DFT results

rSCAN predicts that cubic Au (#225) (biaxially strained by -1.5% in the (111) plane) (remark: doubtful) has a strain energy E_s of 2.770 meV per atom.

r²SCAN predicts that orthorhombic Ag3Cd (#62) has a calculated bandgap energy of 0.00 eV.

PET-OMat-S (machine-learned potential) predicts that a sheet of NbS2 (+1% uniaxial strain in its plane, at right angles to a shortest lattice vector) has a lowest zone-center optical phonon frequency (negative if imaginary) of 176.7 cm^-1.

AM05 gives tetragonal NiPd2Sn2Co3 (#115) a magnetic moment per atom of 0.47 μB per atom.